| formula | symmetry | case | theory | remark | result |
|---|---|---|---|---|---|
| wurtzite AlN | P63mc | Ti on Al's site, neutral, 1 unpaired electron, 1e20 defects/cm³ | PBEsol (partly with r²SCAN force constants) + T-matrix and Boltzmann transport | the same calculation in r2SCAN missed its lab check; leaves out scattering by the defect's spin or reorientation; the force constants are rough; sensitive to a small gap between the defect's levels | mean phonon-defect scattering rate τ⁻¹ at a frequency of 2 THz 1.4 ns⁻¹; mean phonon-defect scattering rate τ⁻¹ at a frequency of 3 THz 38 ns⁻¹; mean phonon-defect scattering rate τ⁻¹ at a frequency of 4 THz 100 ns⁻¹; mean phonon-defect scattering rate τ⁻¹ at a frequency of 6 THz 100 ns⁻¹; mean phonon-defect scattering rate τ⁻¹ at a frequency of 8 THz 77 ns⁻¹; mean phonon-defect scattering rate τ⁻¹ at a frequency of 12 THz 63 ns⁻¹ |
| dissociation of adsorbed AlF$_{2}$I into AlFI* and F* on Al-terminated Al$_{3}$Ti(110) | - | - | rev-vdW-DF2 | this method puts whole depositions too far uphill | reaction energy relative to isolated adsorbed species, without coadsorbate interactions 0.48 eV |
| molecular O$_{2}$ at an interstitial site in a-Ga-Zn-O (Ga:Zn atomic ratio 2:1) | - | site beside a cavity, triplet O$_{2}$ when q = 0, no metal–O bond at either end, n-type limit with E$_{F}$ at the CBM, vs. O$_{2}$ gas | HSE06 | a learned potential made the glass; not checked against measurements, and a related check on crystals missed; without dispersion; one site in one model | charged-state formation energy (q = 0) 0.20 eV; charged-state formation energy (q = -1) -0.65 eV; charged-state formation energy (q = -2) -1.09 eV |
| pseudomorphic Pd film on Ag(100) | - | - | r²SCAN+rVV10 | - | lattice mismatch strain with respect to the film's own fcc (100) (positive for a film in tension) 4.8 % |
| polar orthorhombic ZrO$_{2}$ (space group 29) with a cation-site Ce fraction of 18.8% | - | zero pressure, single Zr$_{26}$Ce$_{6}$O$_{64}$ SQS realization, uniform (no nucleation or domain walls) switching via Pbcm with through-plane O displacement past the cations | r²SCAN+rVV10 | not checked against measurements | ferroelectric switching barrier 120.7 meV per formula unit; energy difference between the reversed and initial states at fixed dopant positions 1.2 meV per formula unit; ferroelectric polarization P$_{s}$ along c, half of the total reversal 2P_s 74.6 μC/cm2 |
| Ru adatom on a free-standing h-BN monolayer with a 21.8° 5-7 grain boundary with N-N bonds | - | adsorption site on approach from below | r²SCAN+rVV10 | - | Q$_{B}$(Ru) 0.74 e; Hirshfeld moment on Ru 1.71 μ_B; net magnetic moment (spin) 2 μ_B; nearest-neighbour Ru–N distance 1.90 angstrom |
| 4-atom Ti cluster on single-layer hexagonal BN | - | lowest total energy among the structures sampled, no cluster-surface reaction | rev-vdW-DF2 | the same calculation in r2SCAN+rVV10 missed its lab check | energy gain per atom on clustering of isolated adatoms (positive if clustering is favorable) 2.11 eV; detachment energy of one atom to an isolated adatom 2.62 eV; formation energy per atom relative to the bulk metal 2.35 eV; cohesive energy per atom of the adsorbed cluster, including its bonding to the surface, vs. free atoms (positive = bound) 3.03 eV; dissociation energy into adsorbed 2-atom and 2-atom clusters 3.71 eV |
| dissociation of adsorbed CNH$_{2}$ into CNH* and H* on Si-terminated CoSi$_{2}$(111) | - | - | r²SCAN+rVV10//rev-vdW-DF2 | not checked against measurements | reaction energy relative to isolated adsorbed species, without coadsorbate interactions 0.08 eV |
| Sb_4 cluster on the clean GaN(10$\bar{1}$0) surface | - | lowest total energy among the structures sampled, no cluster-surface reaction | r²SCAN+rVV10 | this method missed its lab check | energy gain per atom on clustering of isolated adatoms (positive if clustering is favorable) 0.94 eV; detachment energy of one atom to an isolated adatom 1.81 eV; cohesive energy per atom of the adsorbed cluster, including its bonding to the surface, vs. free atoms (positive = bound) 3.31 eV; dissociation energy into adsorbed 2-atom and 2-atom clusters 0.85 eV |
| amorphous TiO2 | - | reaction Ti-O + NH3 → Ti-NH2 + H-O of one molecule with one Ti-O bond, at one 1.78 Å bond picked for a low transition state, with the attacked Ti bonded to 5 O, and the leaving O to 2 Ti at an angle of 131° to the bond, with the molecule beside it, before it reacts | r²SCAN+rVV10 | a learned potential made the glass | distance between the attacked Ti and the leaving O 1.82 angstrom; distance between the attacked Ti and the N of the molecule 2.16 angstrom; N–H distance (N from the molecule, H the transferred atom) 1.02 angstrom; distance between the leaving O and the transferred H 2.23 angstrom |
| MoO$_{2}$Br$_{2}$* → MoO$_{2}$Br* + Br* on Mo(110) precovered with 3.6 Br/nm² | - | slab cell with a surface area of 1.12 nm² | r²SCAN+rVV10//rev-vdW-DF2 | the same calculation in rev-vdW-DF2 missed its lab check on clean surfaces' barriers; the saddle has no imaginary mode on a rigid slab; the layer rearranges into a higher form than its reference, and a lower one may exist | transition-state energy referenced to the vapor-phase reactant -4.98 eV; coverage-induced shift of the transition-state energy from its clean-surface value, both relative to the gas phase 0.77 eV |
| aqueous conversion of [Hf(C2H5NO2)(OH)2(H2O)3]²⁺ (distorted pentagonal bipyramidal, singlet, ligand bound by 2 carboxyl O, protonated at amine N) to [Hf(C2H5NO2)(OH)2(H2O)4]²⁺ (capped trigonal prismatic, singlet, ligand bound by 1 carboxyl O, protonated at amine N) | - | balanced by liquid water; ligand, in any protonation state: glycinate | PBE0-D3(BJ)/SMD//B3LYP-D4 with no outer waters | not checked against measurements | standard Gibbs energy change at 25 °C 12.1 kJ mol⁻¹ |